Calculated properties

Calculations on S substituting for I in CuI (P-3m1) (1 in 18) with TASK yield a net spin magnetization integrated over the cell of 0.994 Bohr magnetons and a maximum atom-resolved spin moment of 0.120 Bohr magnetons. Calculations on WMo3P6SbAs (Cm) with r2SCAN yield a D_calc of 7.457 g/cm³, a mean nearest-neighbour (NN) spacing of 2.345 Å, a lattice parameter a of 11.51 Å, a unit-cell parameter b of 3.206 Å, a lattice constant c of 10.31 Å and a ∠(a, c) of the conventional cell of 91.41 °. With r2SCAN, we obtain for Ru2Si (ruthenium silicide) (Pnma) a D(E) averaged from about 0.4 eV below to about 0.4 eV above E_F of 0.741 states/eV per atom. With SevenNet-0 (machine-learned potential), we obtain for CsSr2O6I (R3) an arithmetic mean of the Voigt and Reuss shear moduli of 25.20 GPa, a Young's modulus (Voigt–Reuss–Hill average) of 66.10 GPa, an elastic stiffness c11 of 106.8 GPa, an elastic stiffness c12 of 51.45 GPa, an elastic stiffness c13 of 36.38 GPa and an elastic stiffness c33 of 76.29 GPa.